compound; symmetry; system; functional; result
CsNaSeF6; P312, trigonal; under biaxial strain of -1% in the (0001) plane; r²SCAN; "lowest optical phonon at the zone centre (negative if imaginary) 42.95 cm⁻¹; mean electronic relative permittivity 2.091; long-wavelength refractive index (mean over directions) 1.446; birefringence (extraordinary less ordinary index) -0.002"
Ag4Zn2Si2Se3S5; P1, triclinic; uniaxially strained by +4.5% along [100]; r²SCAN; "lowest optical phonon at the zone centre (negative if imaginary) 34.16 cm⁻¹; mean electronic relative permittivity 6.219; long-wavelength refractive index (mean over directions) 2.494"
GdInO3; R-3c; -; MACE-MPA-0 (machine-learned potential); lowest optical phonon at the zone centre (negative if imaginary) -163.4 cm⁻¹
stannite Cu2ZnGeTe4; -; uniaxially strained by -1.5% along [100]; r²SCAN; lowest optical phonon at the zone centre (negative if imaginary) 54.93 cm⁻¹
KCO3; R-3c, rhombohedral; -; r²SCAN; lowest optical phonon at the zone centre (negative if imaginary) 42.68 cm⁻¹
CaAuSb; P63mc, hexagonal; uniaxially strained by +1.2% along [1-100]; r²SCAN; lowest optical phonon at the zone centre (negative if imaginary) 45.82 cm⁻¹
Sr2Ag2AsPO8; Amm2, orthorhombic; uniaxially strained by +1% along [010]; PBEsol; "lowest optical phonon at the zone centre (negative if imaginary) 36.25 cm⁻¹; mean electronic relative permittivity 3.659; long-wavelength refractive index (mean over directions) 1.913"
Sr2MnO3; Immm, orthorhombic; uniaxially strained by +1% along [010]; PBEsol; lowest optical phonon at the zone centre (negative if imaginary) 125.6 cm⁻¹